magnesium palladium iridium oxide (MgPdIr2O6) (space group Cmmm) by r²SCAN -> unscreened plasma energy of free electrons 1.86 eV, least unscreened plasma energy over polarisations 1.30 eV, lowest plasmon 10.80 eV, sunlight absorbed by an opaque piece 73 %, daylight through a 10 nm film 71 %, width of hyperbolic range 0.07 eV
Sb2 Si2 Tm5 (space group Cmce) by r²SCAN -> unscreened plasma energy of free electrons 2.10 eV, least unscreened plasma energy over polarisations 1.40 eV, lowest plasmon 15.57 eV, sunlight absorbed by an opaque piece 55 %, daylight through a 10 nm film 29 %, width of hyperbolic range 0.00 eV
HfTi2Ru intermetallic (space group P4/mmm) by r²SCAN -> unscreened plasma energy of free electrons 4.40 eV, least unscreened plasma energy over polarisations 3.67 eV, lowest plasmon 9.70 eV, sunlight absorbed by an opaque piece 41 %, daylight through a 10 nm film 18 %, width of hyperbolic range 0.00 eV
ScPtAlSi (space group Cmc21) by r²SCAN -> unscreened plasma energy of free electrons 3.72 eV, least unscreened plasma energy over polarisations 3.56 eV, lowest plasmon 17.62 eV, sunlight absorbed by an opaque piece 47 %, daylight through a 10 nm film 21 %, width of hyperbolic range 0.00 eV
niobium vanadium nickel phosphide (Nb4VNi4P4) (space group I4/m) by r²SCAN -> unscreened plasma energy of free electrons 2.45 eV, least unscreened plasma energy over polarisations 2.38 eV, lowest plasmon 21.81 eV, sunlight absorbed by an opaque piece 44 %, daylight through a 10 nm film 22 %, width of hyperbolic range 0.00 eV
HfPtZn2 (space group Cmcm) by r²SCAN -> unscreened plasma energy of free electrons 4.43 eV, least unscreened plasma energy over polarisations 4.26 eV, lowest plasmon 14.31 eV, plasmonic quality −ε1/ε2 at 633 nm 0.13, sunlight absorbed by an opaque piece 39 %, daylight through a 10 nm film 27 %
CaHf4Rh5 (space group P4/mmm) by r²SCAN -> unscreened plasma energy of free electrons 4.40 eV, least unscreened plasma energy over polarisations 3.56 eV, lowest plasmon 12.00 eV, plasmonic quality −ε1/ε2 at 633 nm 0.27, sunlight absorbed by an opaque piece 43 %, daylight through a 10 nm film 45 %
Sc2HfInC (space group P4/mmm) by r²SCAN -> unscreened plasma energy of free electrons 3.13 eV, least unscreened plasma energy over polarisations 2.98 eV, lowest plasmon 0.77 eV, interband onset 1.05 eV, width of clear window above plasmon 0.27 eV, sunlight absorbed by an opaque piece 54 %
La3Au2In9 intermetallic (space group Immm) by r²SCAN -> unscreened plasma energy of free electrons 3.51 eV, least unscreened plasma energy over polarisations 2.90 eV, lowest plasmon 11.57 eV, plasmonic quality −ε1/ε2 at 633 nm 0.17, sunlight absorbed by an opaque piece 38 %, daylight through a 10 nm film 19 %
CaAg2Ga2 intermetallic (space group P4/nmm) by r²SCAN -> unscreened plasma energy of free electrons 6.32 eV, least unscreened plasma energy over polarisations 5.66 eV, lowest plasmon 11.16 eV, plasmonic quality −ε1/ε2 at 633 nm 1.7, sunlight absorbed by an opaque piece 23 %, daylight through a 10 nm film 38 %
Sc2AgAl8 intermetallic (space group P4/mmm) by r²SCAN -> unscreened plasma energy of free electrons 4.52 eV, least unscreened plasma energy over polarisations 3.21 eV, lowest plasmon 15.21 eV, sunlight absorbed by an opaque piece 39 %, daylight through a 10 nm film 13 %, width of hyperbolic range 0.00 eV
TaPtS5 (space group Cmcm) by r2SCAN+rVV10 -> unscreened plasma energy of free electrons 2.44 eV, least unscreened plasma energy over polarisations 0.50 eV, lowest plasmon 10.00 eV, sunlight absorbed by an opaque piece 60 %, daylight through a 10 nm film 40 %, width of hyperbolic range 0.16 eV